Simulation summary

At the r²SCAN level, the bound B–vacancy pair, with the vacancy on the Ti site, in tetragonal titanium aluminide (TiAl) in P4/mmm (B coordinated by 4 Ti and 8 Al) (remark: run without spin, though r2SCAN would give the crystal moments) shows a shortest B-Ti distance of 2.52 Å, a shortest B-Al distance of 2.80 Å and a distance of B from the nearest ideal Ti site (a vacated one) of 0.07 Å.
According to r²SCAN, B trapped at a vacancy in Ti in P63/mmc (B next to 12 Ti) has a shortest B-Ti distance of 2.69 Å and a distance of B from the nearest ideal Ti site (a vacated one) of 0.00 Å.